{"compound": "the aqueous cleavage of the Ta-O bond of TaO(OH)2-OTaO(OH)2 (a cluster model of Ta2O5) by HF", "system": "1 further explicit water, etchant at 1 mol/L, a path on which the metal first binds the new group", "method": "r²SCAN-D4/SMD//B3LYP-D4", "remark": "this method missed its lab check; the change with temperature is unreliable; the metal has fewer neighbors than in many solids, so may react far more easily than its film; the metal may hold too few waters; ωB97M-V's barriers on metals are below measured ones; forms with a further bridge, which can be much lower, were left out", "log10 of the per-bond transition state theory rate in s⁻¹ at 80 °C in 1 M etchant": 4.8}
{"compound": "Si-Si bond breaking in SiF₂-Si by OH⁻/N(CH₃)₄⁺ in water, edge site, ten-atom Si cage with H termination, (100)-face cluster model", "system": "microsolvated by 3 additional H2O, c(preassociated etchant) = 1 mol/L, associative path", "method": "r²SCAN-D4/SMD//B3LYP-D4", "remark": "this method missed its lab check; the change with temperature is unreliable; rough, as its top isn't a saddle", "log10 of the pseudo-first-order Eyring rate constant per bond in s⁻¹ at 80 °C and 1 mol/L preassociated etchant": 5.6}
{"compound": "Al–As bond cleavage in AlCl₂(H₂O)-AsH₂ (a cluster model of AlAs) by HCl in aqueous solution", "system": "3 more waters included explicitly, 1 mol dm⁻³ etchant with its components already associated, metal first takes up the new ligand", "method": "r²SCAN-D4/SMD//B3LYP-D4", "remark": "this method missed its lab check; the change with temperature is unreliable; the metal has fewer neighbors than in many solids, so may react far more easily than its film; the metal may hold too few waters; ωB97M-V's barriers on metals are below measured ones", "log10 of the pseudo-first-order Eyring rate constant per bond in s⁻¹ at 80 °C and 1 mol/L preassociated etchant": 5.5}
{"compound": "W-N scission by HF at an oxidized W nitride surface (aqueous, cluster model WO₂(OH)-NHWO₂OH)", "system": "extra explicit waters: 3, etchant: 1 M, path: new group binds to the metal first", "method": "PBE0-D3(BJ)/SMD//B3LYP-D4", "remark": "this method missed its lab check; the change with temperature is unreliable; the metal has fewer neighbors than in many solids, so may react far more easily than its film; the metal may hold too few waters; ωB97M-V's barriers on metals are below measured ones; forms with a further bridge, which can be much lower, were left out", "log10 of the per-bond transition state theory rate in s⁻¹ at 80 °C in 1 M etchant": 10.8}